DFT results

* (101)-oriented Fe2MgSc3 surface (space group P4/mmm, no. 123), film thickness 11.9 Å: GGA-PBEsol magnetic moment per atom 0.16 μ_B/atom
* Ir3Co2 (space group R-3m), (10-11) surface, 9.2 Å film: GGA-PBEsol magnetic moment per atom 0.67 μ_B/atom
* Rb3MoSe4 (space group I-43m): r²SCAN magnetic moment per atom 0.12 μ_B/atom
* Fe2Co2Ni (space group I4mm): HSEsol magnetic moment per atom 2.05 μ_B/atom
* (100)-oriented MnNi3 surface (space group I4/mmm, no. 139), film thickness 7.0 Å: GGA-PBEsol (remark: not the ground state; doubtful) magnetic moment per atom 1.35 μ_B/atom
* MnNiSe2S2 (space group Cm): r²SCAN+rVV10 magnetic moment per atom 0.44 μ_B/atom
* (110)-oriented L10 FeNi surface, film thickness 10.5 Å: GGA-PBEsol magnetic moment per atom 1.67 μ_B/atom
* LaCo2 (space group P6/mmm), (11-20) surface, 5.8 Å film: r²SCAN magnetic moment per atom 0.93 μ_B/atom